{"formula": "tetragonal Fe4PtNi3", "sg": "P4/mmm, No. 123", "xc": "r²SCAN", "a-axis length [Å]": 3.627, "c-axis length [Å]": 7.226}
{"formula": "FrK2H3", "sg": "P-3m1", "xc": "HSE", "a-axis length [Å]": 4.201, "c-axis length [Å]": 10.40, "mass per unit volume [g/cm3]": 3.179, "nearest-neighbor distance averaged over all atoms [Å]": 2.941, "minimum atomic pair distance r_min [Å]": 2.895}
{"formula": "monoclinic HfSe3", "sg": "P21/m, No. 11", "case": "Ru dopant on a Hf site, 1 of 8 replaced", "xc": "r2SCAN+rVV10", "a-axis length [Å]": 5.458, "unit-cell parameter b [Å]": 3.681, "c-axis length [Å]": 9.450, "mean dopant-site bond length (CN = 8) [Å]": 2.687, "change in average atomic volume [%]": -0.462}
{"formula": "rhombohedral PtPdNi2", "sg": "R-3m, No. 166", "xc": "GGA-PBEsol", "a-axis length [Å]": 2.667, "c-axis length [Å]": 25.08, "mass per unit volume [g/cm3]": 13.51, "nearest-neighbor distance averaged over all atoms [Å]": 2.592, "minimum atomic pair distance r_min [Å]": 2.588}
{"formula": "CsCaSbBr6", "sg": "P312", "case": "As substituting for Sb, 25% As", "xc": "HSE", "a-axis length [Å]": 7.405, "c-axis length [Å]": 8.085, "mean dopant-site bond length (CN = 6) [Å]": 2.659, "change in average atomic volume [%]": -1.432}
{"formula": "tetragonal V2Pd3", "sg": "I4/mmm, No. 139", "case": "Pt dopant on a Pd site (next to 4 Pd and 8 V), 1 of 15 replaced", "xc": "r²SCAN", "a-axis length [Å]": 2.696, "c-axis length [Å]": 19.38, "mean dopant-site bond length (CN = 12) [Å]": 2.702, "change in average atomic volume [%]": 0.056}
{"formula": "triclinic V2O3F3", "sg": "P1, No. 1", "xc": "r²SCAN", "a-axis length [Å]": 5.180, "unit-cell parameter b [Å]": 5.233, "c-axis length [Å]": 8.902}
{"formula": "Ti5Pt5Ge2Si3", "sg": "Imm2", "case": "Hf substituting for Ti (site 1 of 3), 1 in 10", "xc": "r²SCAN", "a-axis length [Å]": 4.185, "unit-cell parameter b [Å]": 20.92, "c-axis length [Å]": 5.925, "mean dopant-site bond length (CN = 4) [Å]": 2.611, "change in average atomic volume [%]": 1.099}